{"formula": "Ca2La2MgTi3O12", "sg": "P1", "xc": "HSE06 hybrid DFT", "calculated VBM–CBM gap [eV]": 3.8}
{"formula": "ordered Hg0.5Zn0.5Se", "sg": "P-4m2", "xc": "Boltzmann equation in r2SCAN+rVV10", "lattice thermal conductivity anisotropy ratio κ_max/κ_min at 300 K (BTE, r2SCAN)": 1.87, "lattice thermal conductivity along the least conductive direction at 300 K (BTE, r2SCAN) [W/m-K]": 0.93, "r2SCAN+vdW average phonon linewidth-to-frequency ratio at 300 K [%]": 5.2, "directionally averaged lattice thermal conductivity κL at 300 K from the r2SCAN phonon BTE [W/m-K]": 1.48}
{"formula": "TiSi2O6", "sg": "C2/c", "xc": "r2SCAN meta-GGA", "a-axis lattice thermal conductivity at 300 K (r2SCAN, phonon BTE) [W/m-K]": 8.87, "lattice thermal conductivity along the b axis at 300 K (BTE, r2SCAN) [W/m-K]": 9.14, "c-axis lattice thermal conductivity at 300 K from the Boltzmann transport equation with r2SCAN [W/m-K]": 13.74, "mean free path above which phonons carry half of the heat at 300 K (Boltzmann transport, r²SCAN) [nm]": 33.0, "direction-averaged phonon thermal conductivity of the isotopically pure crystal at 300 K from the Boltzmann transport equation with r2SCAN [W/m-K]": 10.61, "four-phonon scattering rate of heat-carrying phonons normalized to their total rate at 300 K (Boltzmann equation, r2SCAN functional) [%]": 11.6}
{"formula": "Hg2Mo2O7", "sg": "P-1", "xc": "r2SCAN meta-GGA", "κL along the highest-κ direction at 300 K (r2SCAN, BTE) [W/m-K]": 3.41}
{"formula": "BaLaSmCuO5", "sg": "Cmmm", "case": "temperature: 300", "xc": "DFT (PBEsol)", "remark": "without scattering by spins", "largest eigenvalue of the κl tensor at 300 K (Peierls–Boltzmann equation, DFT-PBEsol) [W/m-K]": 3.13, "average lattice thermal conductivity of the isotopically pure crystal at 300 K (BTE, PBEsol) [W/m-K]": 2.82, "lattice thermal conductivity along the a axis at 300 K from the Boltzmann transport equation with the PBEsol functional [W/m-K]": 2.75, "κL along b at 300 K (BTE, PBEsol) [W/m-K]": 2.55, "κ_lat,c (300 K, BTE, PBEsol) [W/m-K]": 3.13}
{"formula": "Li5Sr3Ag2", "sg": "P4/mbm", "xc": "r2SCAN, harmonic", "r2SCAN wavenumber of the lowest Γ-point optical phonon (negative when imaginary) [cm⁻¹]": 30, "highest zone-centre mode frequency from r²SCAN, neglecting LO–TO splitting [cm⁻¹]": 338, "lowest wavenumber of the cell-doubling phonons calculated with r2SCAN (negative if imaginary) [cm⁻¹]": 20, "wavenumber of the largest imaginary mode at the r²SCAN level (written as negative, 0 if absent) [cm⁻¹]": 0, "upper limit of the r2SCAN phonon spectrum [cm⁻¹]": 339, "r2SCAN phonon frequency averaged over all modes [cm⁻¹]": 158}
{"formula": "CdZnTeS", "sg": "R3m", "xc": "r2SCAN+rVV10", "shear elastic modulus [GPa]": 20, "E-modulus [GPa]": 54}
{"formula": "Cu6Zn2Ge", "sg": "Cmcm", "xc": "r2SCAN with the coupling to phonons", "linear specific heat coefficient at the r2SCAN level [mJ/(mol K²)]": 8.42}